DFT results

## ZrNiCuAl [P-3m1, trigonal], neutral nickel vacancy defect, 32-atom simulation cell
GGA-PBEsol results
density of states within about 0.4 eV of the Fermi level: 0.577 states/eV per atom

## TiVC [I41md, tetragonal]
r²SCAN results
volume: 12 Å³ per atom